Simulation summary

We ran r2SCAN meta-GGA on the (101̄0) facet of tantalum arsenide (TaAs) (P6₃/mmc, hexagonal) (film 17.3 angstroms in thickness) and found that its density of states within about 0.2 eV of the Fermi level is 0.543 states/eV per atom.
When the (101̄0) facet of Ir-Co compound IrCo₅ (P6̄2m, hexagonal) (film 15.1 angstroms in thickness) is calculated with HSE06 hybrid DFT, the work function is 4.30 eV.
When Be on a lattice site (Be_Sn) in α-Sn (1 out of 32) is calculated with HSE06 hybrid DFT (remark: doubtful), the substitution energy is 1.36 eV.
When GeMg₂O₈Sn₂ (C2, monoclinic) is calculated with WC, the energy of mixing from Mg2Ge3O8 and Mg2Sn3O8 in the C2/m structure is 15.09 meV/atom.
When NiSe2 (I41/amd) is calculated with DFT-LDA, the density of states within about 0.4 eV of the Fermi level is 0.521 states/eV per atom.
When the (0 0 1) facet of orthorhombic NiO₃Y perovskite (film 10.3 angstroms in thickness) is calculated with HSE06 hybrid DFT, the net magnetic moment is 0.20 μB per atom.
We ran DFT (PBEsol) on the (101̄0) facet of Au-Ni-Bi compound AuNiBi₂ (P3̄m1, trigonal) (film 15.0 angstroms in thickness) (remark: doubtful) and found that its density of states within about 0.2 eV of the Fermi level is 0.489 states/eV per atom.
When the Ta-W-Mo compound Ta₃WMo₂ (P4/mmm, tetragonal) is calculated with r2SCAN+rVV10, the volume is 16.6 Å³ per atom.